MgO5TiZr(100) in C2/m, 10.0 Å film
functional: WC
electron affinity: 4.42 eV

Sc5SnTe5(100) in C2/m, 18.4 Å film
functional: vdW-DF-C09
remark: doubtful: it includes the strain energy of another functional's geometry
surface energy: 1.26 J/m²

Hf2S3Se in Pm, sheet, 1 layer
functional: optB88-vdW
mean electron mass: 0.42 electron masses

Al2AsGaIn2P4 in Imm2
functional: PBEsol+D3(BJ)
remark: doubtful: it includes the strain energy of another functional's geometry
energy of mixing from In2Al3P4As and In2Ga3P4As in the Imm2 structure: -3.501 meV/atom

PdSiZr in Pnma, Ni at the Si position (NiSi), 1 in 8
functional: PBEsol
calculated gap between filled and empty levels: 0.000 eV

CuLaNiSi2, thin (100)-oriented layer, about 8 Å thick (on the ordered crystal's own axes)
functional: HISS+SOC
calculated band gap: 0.00 eV

Ge3Mn2PdSc3 in Amm2
functional: MACE-MPA-0 (machine-learned potential)
remark: not the ground state
shear modulus (Hill average): 51.86 GPa
Young's modulus (Hill average): 128.7 GPa
Poisson's ratio (Hill average): 0.241
longitudinal speed of sound in a polycrystal: 4.927 km/s
transverse speed of sound in a polycrystal: 2.879 km/s
elastic Debye temperature: 371.3 K

Al8Mn5 in R3m
functional: LDA
density of states within about 0.4 eV of the Fermi level: 0.733 states/eV per atom
largest spin moment on one atom: 0.000 μB

CsVCl6 in F-43m, Se substituting for Cl, 1 in 24
functional: PBEsol
net spin moment of the cell: 1 μB
largest spin moment on one atom: 0.297 μB

RbSnSe2S in P-1, P substituting for Se (5-fold site), 1 in 12
functional: r2SCAN
lattice constant a: 6.954 Å
lattice constant b: 7.109 Å
lattice constant c: 7.938 Å
mean distance from the doped site to its 2 nearest neighbours: 2.385 Å
change in volume per atom: -1.575 %

Li2N2Ti(11-20) in P-3m1, 6.1 Å film
functional: r2SCAN
ionization potential: 3.90 eV

K5P2Rb in P3m1
functional: r2SCANh
calculated widest gap near the Fermi level: 0.919 eV
calculated gap between filled and empty levels: 0.919 eV